gallium(III) arsenide [F-43m, #216], hydrogen interstitial at the As-core Lomer edge dislocation, Burgers vector 1/2⟨110⟩, line along ⟨110⟩, glide plane (001), core structure: 5/7 ring, one defect per 16.0 Å of line by HSE06 on r²SCAN geometries (remark: the same calculation in r2SCAN missed its lab check in Si; may be much too strong, as the cell's other dislocations add to the shear; includes the potential of a charged line, which depends on the cell; the crystal between the cell's cores is strongly sheared) -> binding energy to the dislocation (positive = attractive) at a Fermi level 0.28 eV above the VBM 0.39 eV, binding energy to the dislocation (positive = attractive) at a Fermi level 0.69 eV above the VBM 0.96 eV
polar orthorhombic (Pca21) HfO2 with Sc on 3.12% of the cation sites and V on 3.12% of the cation sites, stress-free, one quasi-random Hf30ScVO64 cell, uniform polarization reversal with oxygen crossing the cation planes, through Pbcm by DFT-PBEsol (remark: the same calculation in r2SCAN+rVV10 missed its lab check; real films switch at far lower fields) -> theoretical intrinsic coercivity from the steepest slope of the polarization-reversal path, forward 16.6 MV/cm, intrinsic E<sub>c</sub> from the steepest slope of the path (backward) 16.5 MV/cm
Au [Fm-3m], free-standing 2.3 nm diameter [110] nanowire, 69 atoms per repeat by DFT-r2SCAN (remark: this method missed its lab check on elements' work functions) -> work function 5.11 eV
WCl<sub>5</sub> precursor or reactant on a fluorinated hexagonal wurtzite ZnO(10-10) surface with 11.9 fluorine atoms per nm², coverage 0.75 per nm², intact by ωB97M-V//r²SCAN+rVV10 (remark: not checked against measurements; partly dissociated, with a bond stretched by over 18%; the surface is metastable, as it has a lower form; at best metastable, as a reacted form is lower in r2SCAN+rVV10; a bond of the surface opens) -> E<sub>slab</sub>+ads − E<sub>slab</sub> − E<sub>ads</sub>,free -2.19 eV
amorphous LaAlO3, one Kr atom, at one cell's bottleneck, centred 1.81 Å from the nearest atom of the undisturbed glass, closest contact Kr to O 2.56 Å by r²SCAN on r²SCAN+rVV10 geometries (remark: not checked against measurements; a learned potential made the glass; bonds of the glass change; what the saddle joins is unconfirmed; the barrier is only a lower bound for its path; a lower path may be missing) -> E<sub>a</sub> for permeation (highest transition state on the easiest route through the glass vs. the free gas) 3.64 eV, overall diffusion barrier along the optimal minimum-energy path (MEP) through the glass, referenced to the lowest-energy site 2.24 eV
gaseous RuOBr2, name: dibromooxoruthenium by binary-encounter-Bethe (BEB) theory on Hartree-Fock orbitals with an ωB97M-V threshold (remark: not checked against measurements; Hartree-Fock's electronic state differs from DFT's, so it's rougher; a ground state's spin is unsure) -> ionization rate constant K<sub>iz</sub> for Maxwellian electrons at T<sub>e</sub> = 2 eV 2.9e-16 m³/s
beta-gallium(III) oxide [C2/m, #12], Sn-vacancy pair (Sn<sub>Ga</sub>–v<sub>Ga</sub>), charge 0, spin 1, on the Ga site with 4 O at a mean 1.84 Å and the Ga site with 4 O at a mean 1.84 Å, about C2h symmetry, nucleus: O with 2 Ga at 1.98 Å, with the most spin, mean of 2 alike by DFT-HSE06 -> ¹⁷O isotropic hyperfine coupling constant -22.9 MHz, A<sub>dip</sub>(¹⁷O) (A∥ = A<sub>iso</sub> + 2A_dip) -67.9 MHz, ¹⁷O quadrupole coupling constant -14.8 MHz, η<sub>EFG</sub> 0.29, Voronoi spin population of the atom 0.939 electrons, net s-electron spin within the atom's projector augmented-wave sphere 0.013 electrons
pentatitanium trisilicide [P6<sub>3</sub>/mcm, #193], boron trapped by the silicon vacancy, B next to 9 Ti by PBEsol on rescaled r²SCAN geometries (remark: not checked against measurements) -> vacancy trapping energy of interstitial boron neglecting zero-point energy (positive when trapping is favorable) 1.71 eV, B–vacancy binding energy (relative to interstitial B, positive for attraction, with r2SCAN ZPE correction) 1.74 eV